pyrite-type CdO2; PBEsol; density: 6.390 g/cm^3; mean nearest-neighbour (NN) spacing: 1.761 Å; unit cell dimension a: 5.315 Å; mean bond length at the Cd site for 6-fold coordination: 2.309 Å; vs experimental value: a = 5.313 Å (cubic)
Ba4LiAg3Hf2S10 (space group P1); PBEsol; density: 5.522 g/cm^3; mean nearest-neighbour (NN) spacing: 2.562 Å; unit cell dimension a: 7.049 Å; b-axis length: 8.021 Å; lattice constant c: 9.100 Å; mean bond length at the Li site for 4-fold coordination: 2.396 Å
LaY3PtCu3 (space group Pmm2); r²SCAN; density: 7.272 g/cm^3; mean nearest-neighbour (NN) spacing: 2.832 Å; unit cell dimension a: 3.790 Å; b-axis length: 4.492 Å; lattice constant c: 10.61 Å; mean bond length at the Y site for 7-fold coordination: 2.990 Å
Ag2CdGeTe2S2 (space group C2); HSE06; density: 5.391 g/cm^3; mean nearest-neighbour (NN) spacing: 2.475 Å; unit cell dimension a: 8.694 Å; b-axis length: 11.61 Å; lattice constant c: 6.090 Å; lattice angle β of the conventional cell: 133.8 deg
BeZnMg6S8 (space group Amm2); HSE06; density: 2.345 g/cm^3; mean nearest-neighbour (NN) spacing: 2.317 Å; unit cell dimension a: 7.835 Å; b-axis length: 7.831 Å; lattice constant c: 11.00 Å; mean bond length at the Be site for 4-fold coordination: 2.165 Å
ordered BaAu2Si0.5Ge0.5S2Se2 (space group P2); r²SCAN; density: 6.278 g/cm^3; mean nearest-neighbour (NN) spacing: 2.402 Å; unit cell dimension a: 7.993 Å; b-axis length: 6.478 Å; lattice constant c: 8.212 Å; lattice angle β of the conventional cell: 90.11 deg
CaCdCu4O6 (space group Pmm2); r²SCAN; density: 5.787 g/cm^3; mean nearest-neighbour (NN) spacing: 1.940 Å; unit cell dimension a: 4.032 Å; b-axis length: 10.11 Å; lattice constant c: 3.540 Å; mean bond length at the Ca site for 6-fold coordination: 2.393 Å
Ta3Nb2VN3 (space group Cm); r²SCAN; density: 11.73 g/cm^3; mean nearest-neighbour (NN) spacing: 2.101 Å; unit cell dimension a: 5.223 Å; b-axis length: 9.096 Å; lattice constant c: 4.899 Å; lattice angle β of the conventional cell: 91.36 deg
PdPtSe2O6 (space group P-1); r²SCAN+rVV10; density: 6.203 g/cm^3; mean nearest-neighbour (NN) spacing: 1.787 Å; unit cell dimension a: 3.963 Å; b-axis length: 5.661 Å; lattice constant c: 6.631 Å; mean bond length at the Pd site for 4-fold coordination: 2.020 Å
ordered TiAuAl0.25In0.75 (space group Imm2); r²SCAN; density: 10.44 g/cm^3; mean nearest-neighbour (NN) spacing: 2.715 Å; unit cell dimension a: 4.592 Å; b-axis length: 11.72 Å; lattice constant c: 7.985 Å; mean bond length at the Al site for 11-fold coordination: 2.849 Å
Ti5Ga (space group P2/m); r²SCAN; density: 5.163 g/cm^3; mean nearest-neighbour (NN) spacing: 2.843 Å; mean bond length at the Ga site for 12-fold coordination: 2.853 Å
ordered Zr2PtPdAl1.5Ga0.5 (space group Imm2); r²SCAN; density: 8.993 g/cm^3; mean nearest-neighbour (NN) spacing: 2.699 Å; unit cell dimension a: 4.514 Å; b-axis length: 11.70 Å; lattice constant c: 7.821 Å; mean bond length at the Ga site for 11-fold coordination: 2.868 Å
Ta8VCrC8 (space group P4/m); r²SCAN; density: 12.78 g/cm^3; mean nearest-neighbour (NN) spacing: 2.096 Å; unit cell dimension a: 6.942 Å; lattice constant c: 4.441 Å; mean bond length at the Cr site for 4-fold coordination: 2.154 Å; mean bond length at the V site for 4-fold coordination: 2.147 Å